Simulation summary

Compound  Space group  System  Method  Remark  Result  measured
α-silver gallium oxide  R-3m, #166  Br substituting for O (Br_O), 1 out of 14  SevenNet-0 (machine-learned potential)  -  substitution energy E_sub 2.83 eV  -
TaSeTe  P3m1, #156  2D form, 1-layer-thick film  HSE06+D3(BJ)  -  average DOS within approximately ±0.2 eV of the Fermi level 0.595 states/eV per atom  -
CoCu8  Immm, #71  -  PBEsol+DMFT  -  largest long-lived d-shell local moment in the paramagnetic state 1.112 μ_B; instantaneous d-shell moment (maximum over sites) 1.621 μ_B; quasiparticle mass renormalisation 2.539  -
Hf3VS2Se6  Cm, #8  -  r²SCAN+D3(BJ)  -  unit-cell parameter a 13.66 Å; b lattice parameter 3.679 Å; cell length c 12.57 Å  -
K2LiAlH6  Fm-3m  Co substituting for Li, 1 in 4  r2SCAN meta-GGA  -  unit-cell parameter a 7.693 Å; avg. dopant–NN distance (6 neighbors) 1.973 Å; volumetric strain based on volume per atom -2.681 %  -
Fr5BrClI3  Cm, #8  -  HSE06 hybrid DFT  -  ΔHf -1.77 eV atom⁻¹  -
Hf2ZrFe9  R-3m, #166  -  DFT (PBEsol)  -  average DOS within approximately ±0.4 eV of the Fermi level 1.080 states/eV per atom; near-EF spin polarization -9.93 %; maximum spin magnetic moment on a single atom 1.747 μ_B  -
ScPt6In  P4/mmm, #123  -  HSEsol  -  average DOS within approximately ±0.4 eV of the Fermi level 0.473 states/eV per atom  -
Ta5Nb2MoC8  C2/m, #12  neutral interstitial B (B_i), 32-site supercell, all Δμ = 0 relative to the elemental phases  DFT (PBEsol)  -  formation enthalpy 2.74 eV  -
SrPdRuGe2(100)  I-4m2, #119  film thickness 6.3 Å  optB88-vdW  -  average DOS within approximately ±0.2 eV of the Fermi level 0.582 states/eV per atom  -
Fe4PtNi(110)  Pmmm, #47  film thickness 6.2 Å  HSE12s  -  average DOS within approximately ±0.2 eV of the Fermi level 0.272 states/eV per atom; near-EF spin polarization -18.84 %; maximum spin magnetic moment on a single atom 3.470 μ_B  -
WTe2  Pmn21  -  HSE06 hybrid DFT  doubtful: it includes the strain energy of another functional's geometry  ΔHf -0.15 eV atom⁻¹  formation enthalpy -38 kJ/mol (single crystal, 298.15 K, fluorine combustion calorimetry)
ZrRuSb(110)  F-43m, #216  film thickness 11.1 Å  TM  -  E_vac − EF 3.90 eV  -
chalcopyrite copper gallium diselenide  -  As substituting for Ga (As_Ga), 1 out of 8  r2SCAN meta-GGA  -  unit-cell parameter a 5.632 Å; cell length c 11.17 Å; avg. dopant–NN distance (4 neighbors) 2.604 Å; volumetric strain based on volume per atom 1.524 %  -
CuTiGe  I4/mmm, #139  -  r2SCAN meta-GGA  -  average DOS within approximately ±0.2 eV of the Fermi level 0.335 states/eV per atom  -
Sc4FeAl3(110)  P4/mmm, #123  film thickness 9.1 Å  r2SCAN meta-GGA  doubtful  E_vac − EF 3.84 eV  -